Crystal & Space group & Functional & Result \\
\hline
CsZnAlAs2 & I-4m2 & r²SCAN+rVV10 & density 4.87 g/cm³; energy above competing phases -59 meV/atom; cohesive energy 3.11 eV/atom \\
scheelite-type TmVO₄ & - & PBE & density 6.73 g/cm³; energy above competing phases 47 meV/atom \\